DFT results

Calculations on Ge_Pd^× (site 3 of 3) in RuPd5GeSi2 (No. 38) (36-atom simulation cell) with SCAN yield a density of states within about 0.4 eV of the Fermi level of 0.339 states/eV per atom.

With AM05, we obtain for Pb_In in Y6PtIn2 (No. 189) (1 out of 6) a density of states within about 0.4 eV of the Fermi level of 1.351 states/eV per atom.

With DFT-HSE06, we obtain for V_Ir^× in Ca3Ir2Ga (No. 167) (24-atom simulation cell) a density of states within about 0.4 eV of the Fermi level of 0.443 states/eV per atom.

With DFT-PBEsol, we obtain for Au4Cu (No. 12) a density of states within about 0.4 eV of the Fermi level of 0.287 states/eV per atom.

Calculations on Co4CuAl5 (No. 123) with WC yield a density of states within about 0.4 eV of the Fermi level of 0.431 states/eV per atom.

Calculations on Ag_Cu (site 2 of 2) in Cu3Zn (No. 139) (1 out of 24) with DFT-r2SCAN yield a density of states within about 0.4 eV of the Fermi level of 0.264 states/eV per atom.

With r2SCAN+rVV10, we obtain for In_Fe in L10 iron platinum (1 out of 16) a density of states within about 0.4 eV of the Fermi level of 0.591 states/eV per atom, a spin polarisation near the Fermi level of -55.03 %, a net spin moment of the cell of 53.63 μB and a largest spin moment on one atom of 3.323 μB.

Calculations on V_Co^× (site 2 of 4) in TaNbCo8Al2 (No. 156) (36-atom simulation cell) with DFT-r2SCAN yield a density of states within about 0.4 eV of the Fermi level of 0.951 states/eV per atom, a spin polarisation near the Fermi level of -31.44 %, a net spin moment of the cell of 35.49 μB and a largest spin moment on one atom of 1.844 μB.

Calculations on V_Cu^× in AuCuIn4 (No. 123) (24-atom simulation cell) with vdW-DF2 yield a density of states within about 0.4 eV of the Fermi level of 0.369 states/eV per atom.

Calculations on Y2PdAg (No. 225) with r2SCAN+SOC yield a density of states within about 0.4 eV of the Fermi level of 0.642 states/eV per atom.

Calculations on Au_Co in Ta3Co (No. 223) (1 out of 8) with DFT-PBEsol yield a density of states within about 0.4 eV of the Fermi level of 0.848 states/eV per atom.

Calculations on S_Sn^× (site 2 of 4) in Sn4S3Se2Te3 (No. 156) (36-atom simulation cell) with OFR2 yield a density of states within about 0.4 eV of the Fermi level of 0.211 states/eV per atom.

Calculations on Ni3Si4 (No. 166) with r2SCAN+rVV10 yield a density of states within about 0.4 eV of the Fermi level of 0.298 states/eV per atom.

With v2-sregTM, we obtain for Ru2Al3 (No. 139) a density of states within about 0.4 eV of the Fermi level of 0.315 states/eV per atom.

Calculations on W substituting for Zr in Zr2FePt9 (P4/mmm) (1 in 4) with TM (remark: not the ground state) yield a density of states within about 0.4 eV of the Fermi level of 0.624 states/eV per atom, a spin polarisation near the Fermi level of -40.60 %, a net spin moment of the cell of 9.201 μB and a largest spin moment on one atom of 3.402 μB.

Calculations on a neutral Pd-on-Co antisite (next to 1 Pd and 6 Te) in Co2PdNiTe6 (R3) (30-atom cell) with DFT-r2SCAN (remark: doubtful: it relaxed to a cell whose proportions differ from the given one's by over 8%) yield a density of states within about 0.4 eV of the Fermi level of 0.589 states/eV per atom.

With HISS, we obtain for Ru_Rh in Ir2RhGa4 (No. 139) (1 out of 4) a density of states within about 0.4 eV of the Fermi level of 0.283 states/eV per atom.

Calculations on Ni5Si (Pmmn) with DFT (LDA) yield a density of states within about 0.4 eV of the Fermi level of 1.276 states/eV per atom and a largest spin moment on one atom of 0.000 μB.

With N12, we obtain for Pt_Fe in Sc3FeC3 (No. 63) (1 out of 4) a density of states within about 0.4 eV of the Fermi level of 0.586 states/eV per atom, a spin polarisation near the Fermi level of 3.06 %, a net spin moment of the cell of 1.633 μB and a largest spin moment on one atom of 0.794 μB.

With MS1, we obtain for Bi_As in CaPd2PAs (No. 107) (1 out of 9) a density of states within about 0.4 eV of the Fermi level of 0.396 states/eV per atom.

Calculations on Mo3Se3I (No. 148) with r2SCAN+SOC yield a density of states within about 0.4 eV of the Fermi level of 0.479 states/eV per atom.

With AM05, we obtain for Hf_Zr (14-fold site) in Zr6TiBi2 (No. 189) (5.56% Hf doping) a density of states within about 0.4 eV of the Fermi level of 0.828 states/eV per atom.

With DFT-HSE06, we obtain for Zr_Nb^× in Zr3NbC2N2 (No. 166) (32-atom simulation cell) a density of states within about 0.4 eV of the Fermi level of 0.262 states/eV per atom.

Calculations on Nb3N (Pnma) with N12 yield a density of states within about 0.4 eV of the Fermi level of 0.552 states/eV per atom.

Calculations on Fe6Ge2P (No. 189) with DFT-r2SCAN yield a density of states within about 0.4 eV of the Fermi level of 0.618 states/eV per atom, a spin polarisation near the Fermi level of -53.18 % and a largest spin moment on one atom of 2.499 μB.

With DFT-HSE06, we obtain for Ga_Ge in La2Cu2GeSn (No. 187) (1 out of 4) a density of states within about 0.4 eV of the Fermi level of 0.301 states/eV per atom.

With DFT-HSE06, we obtain for Ta substituting for Y in YPdZn4 (F-43m) (1 in 4) a density of states within about 0.4 eV of the Fermi level of 0.282 states/eV per atom.

Calculations on a neutral Rh-on-Sc antisite in LaScRhSi2 (I-4m2) (25-atom cell) with DFT-r2SCAN yield a density of states within about 0.4 eV of the Fermi level of 0.406 states/eV per atom.

Calculations on a neutral Mo vacancy (site 2 of 2) in MoN (P63/mmc) (32-atom cell) with DFT (LDA) yield a density of states within about 0.4 eV of the Fermi level of 0.403 states/eV per atom.

With rVV10, we obtain for Cl_Se (site 2 of 4) in TaWSe2Te2 (No. 156) (1 out of 12) a density of states within about 0.4 eV of the Fermi level of 0.434 states/eV per atom.

With DFT-PBEsol, we obtain for Ni_Si (site 2 of 2) in YSi3 (No. 139) (1 out of 24) a density of states within about 0.4 eV of the Fermi level of 0.366 states/eV per atom.

With AM05, we obtain for V4N5 (No. 87) a density of states within about 0.4 eV of the Fermi level of 0.561 states/eV per atom.